First-principles data

We ran HSE06 on H on the O site (site 2 of 3) in orthorhombic Ba2SiO4 (on 1 of 16 sublattice sites) (remark: doubtful: the moment doesn't fit the electron count, so bands are partly filled on this k-mesh) and found that its computed width of the largest electronic gap close to E_F is 4.839 eV, its computed E_gap (HOMO-LUMO) is 0.000 eV, its net spin magnetic moment per cell is 0.502 μB and its largest local spin magnetic moment μ_spin is 0.033 μB.